Simulation summary

| compound | case | method | remark | result |
|---|---|---|---|---|
| (In, Gd) co-doped layered hexagonal AlN with 16.7% In and 16.7% Gd on the cation sites, layers held flat | fully relaxed, single Al32In8Gd8N48 SQS | r2SCAN+rVV10 | - | volume per cation site 23.84 Å3; c/a axial ratio 1.310 |
| Hf0.5Zr0.5O2 (polar orthorhombic Pca2₁) doped with Be on 3.12% of the cation sublattice and charge-balanced by vacancies on 1.56% of O sites | (111) film, ε_xx = ε_yy = +2%, single SQS cell (Zr16Hf15BeO63), lowest unconstrained switching pathway found, 32 f.u. switched | r2SCAN+rVV10 | the saddle is unconfirmed | average volume per cation in the transition-state structure 34.09 Å3; calculated VBM–CBM gap (at the transition state) 4.4 eV |
| ZrO2 (polar orthorhombic Pca2₁) doped with Al on 12.5% of the cation sublattice and charge-balanced by vacancies on 3.12% of O sites | epitaxially strained to the (001) plane of the polar phase at 0% biaxial strain, in its own lowest-energy orientation, single Zr28Al4O62 SQS | r2SCAN+rVV10 | the best-oriented polar phase is strongly distorted | volume per cation site 33.19 Å3; mean in-plane stress (tensile positive) -1.5 GPa |
| wurtzite-type AlN with gallium substituted on 8.33% and lanthanum on 8.33% of the cation sites | zero stress, one Al40Ga4La4N48 SQS supercell, coherent switching path through the planar layered-hexagonal structure | r2SCAN+rVV10 | - | average volume per cation in the transition-state structure 21.46 Å3; c/a at the transition state 1.294; calculated VBM–CBM gap (at the transition state) 2.7 eV |
| (Ca, Nb) co-doped layered hexagonal GaN with 33.3% Ca and 16.7% Nb on the cation sites, layers held flat | fully relaxed, single Ga24Ca16Nb8N48 SQS | r2SCAN+rVV10 | - | volume per cation site 26.40 Å3; c/a axial ratio 1.232 |
| ZrO2 (polar orthorhombic Pca2₁) doped with Gd on 12.5% of the cation sublattice and charge-balanced by vacancies on 3.12% of O sites | (001) film, in-plane biaxial strain +2%, a single quasi-random Zr28Gd4O62 configuration | r2SCAN+rVV10 | a more distorted form of the stress-free polar phase is lower | volume per cation site 35.89 Å3; average polar distortion amplitude per anion, measured from the fluorite positions 0.232 Å; mean in-plane stress (tensile positive) 7.3 GPa |
| polar orthorhombic (Pca21) ZrO2 with Nb on 6.25% of the cation sites and N on 3.12% of the anion sites | stress-free, one quasi-random Zr30Nb2O62N2 cell, uniform polarization reversal through the tetragonal structure | r2SCAN+rVV10 | - | average volume per cation in the transition-state structure 33.89 Å3; calculated VBM–CBM gap (at the transition state) 3.6 eV |
| lutetium-doped GaN, hexagonal BN-like polymorph with planarity enforced, 33.3% cation-site doping | film constrained in plane to the (0001) net of the wurtzite phase, equibiaxial strain +3%, alloy modeled by one Ga32Lu16N48 SQS | r2SCAN+rVV10 | - | volume per cation site 24.70 Å3; c/a axial ratio 1.379; mean in-plane stress (tensile positive) -4.7 GPa |
| Hf0.5Zr0.5O2 (polar orthorhombic Pca2₁) doped with Pr on 6.25% of the cation sublattice and charge-balanced by vacancies on 1.56% of O sites | zero pressure, single Hf15Zr15Pr2O63 SQS realization, lowest switching path found with all atoms free to move independently, 32 f.u. | r2SCAN+rVV10 | 4f levels left out | average volume per cation in the transition-state structure 33.70 Å3; calculated VBM–CBM gap (at the transition state) 4.1 eV |
| sphalerite-type Al0.67Sc0.33N with 2.08% Hf occupancy of the cation sites and 2.08% C occupancy of the anion sites | fully relaxed, single Al31Sc16HfCN47 SQS | r2SCAN+rVV10 | - | volume per cation site 23.50 Å3 |
| Ga/Y co-doped rocksalt AlN with 8.33% Ga and 8.33% Y on the cation sites | fully relaxed, single Al40Ga4Y4N48 SQS | r2SCAN+rVV10 | - | volume per cation site 17.83 Å3 |
| wurtzite-type Al0.67Sc0.33N with yttrium substituted on 16.7% of the cation sites | Al24Sc16Y8N48 SQS (one configuration), (0001) film strained biaxially by +2%, homogeneous +P to -P or reverse switching through the layered hexagonal structure | r2SCAN+rVV10 | - | average volume per cation in the transition-state structure 23.78 Å3; c/a at the transition state 1.312; calculated VBM–CBM gap (at the transition state) 1.4 eV |
| ZrO2 (polar orthorhombic Pca2₁) doped with La on 6.25% of the cation sublattice and charge-balanced by vacancies on 1.56% of O sites | Zr30La2O63 SQS (one configuration), (111) film strained biaxially by 0%, collective polarization reversal with role reversal of polar and spacer layers | r2SCAN+rVV10 | - | average volume per cation in the transition-state structure 34.52 Å3; calculated VBM–CBM gap (at the transition state) 4.0 eV |
| wurtzite-type AlN with lithium substituted on 8.33% and vanadium on 8.33% of the cation sites | zero stress, one Al40Li4V4N48 SQS supercell, coherent switching path through the planar layered-hexagonal structure | r2SCAN+rVV10 | - | average volume per cation in the transition-state structure 19.89 Å3; c/a at the transition state 1.322 |
| non-polar orthorhombic (Pbcn) HfO2 with Sr on 3.12% of the cation sites and W on 3.12% of the cation sites | stress-free, one quasi-random Hf30SrWO64 cell | r2SCAN+rVV10 | - | volume per cation site 36.43 Å3 |
| HfO2 (polar orthorhombic Pca2₁) doped with Ba on 6.25% of the cation sublattice and charge-balanced by vacancies on 3.12% of O sites | epitaxially strained to the (001) plane of the polar phase at -2% biaxial strain, in its own lowest-energy orientation, single Hf30Ba2O62 SQS | r2SCAN+rVV10 | - | volume per cation site 33.65 Å3; mean in-plane stress (tensile positive) -0.9 GPa |
| non-polar orthorhombic (Pbcn) HfO2 with Er on 6.25% of the cation sites and compensating vacancies on 1.56% of the O sites | clamped to the polar phase's (001) plane at -2% biaxial strain, in its own lowest orientation, one quasi-random Hf30Er2O63 cell | r2SCAN+rVV10 | - | volume per cation site 35.99 Å3; mean in-plane stress (tensile positive) -3.2 GPa |
| polar orthorhombic (Pca21) ZrO2 with Y on 6.25% of the cation sites and W on 3.12% of the cation sites | stress-free, one quasi-random Zr29Y2WO64 cell, uniform polarization reversal with oxygen crossing the cation planes, through Pbcm | r2SCAN+rVV10 | - | average volume per cation in the transition-state structure 33.28 Å3; calculated VBM–CBM gap (at the transition state) 3.0 eV |
| wurtzite-type GaN with magnesium substituted on 12.5% and tungsten on 4.17% of the cation sites | zero stress, one Ga40Mg6W2N48 SQS supercell, coherent switching path through the planar layered-hexagonal structure | r2SCAN+rVV10 | - | average volume per cation in the transition-state structure 22.45 Å3; c/a at the transition state 1.389; calculated VBM–CBM gap (at the transition state) 1.5 eV |